When Cr on Cd's site in Cd2Si2AsP3 in C2 (in the growth that favours it most) is calculated with r²SCAN with HSE06 band edges, the E_f(q = +2, E_F = E_VBM) is 0.65 eV, the E_f(q = +1, E_F = E_VBM) is 0.47 eV, the E_f(q = 0, E_F = E_VBM) is 0.82 eV and the E_f(q = -1, E_F = E_VBM) is 2.28 eV.

We ran DD-RSH-CAM on a vacant oxygen site (VO) in B₆Ba₆O₁₈SrZr in R3̄ (site 18f at 0.01 0.26 0.2) and found that its transition level (2+/0) above E_v is 5.32 eV, its transition level (2+/0) below E_c is 2.65 eV, its acceptor level (0/-) above E_v is 6.81 eV, its acceptor level (0/-) below E_c is 1.16 eV, its double acceptor level (-/2-) above E_v is 7.91 eV and its double acceptor level (-/2-) below E_c is 0.05 eV.

We ran r²SCAN with HSE06 band edges on a vacant gallium site (VGa) in AuCuGa₂O₄ in P6̄m2 and found that its N_unpaired (q = -1) is 0.00, its N_unpaired (q = -2) is 1 and its N_unpaired (q = -3) is 0.00.

When a randomly mixed alloy of Ti(Te₀.₇₄₂₅S₀.₂₅₇₅)₂ in P3̄m1 is calculated with r²SCAN+rVV10, the mean Ti–Te NN distance is 2.77 Å and the mean Ti–S NN distance is 2.42 Å.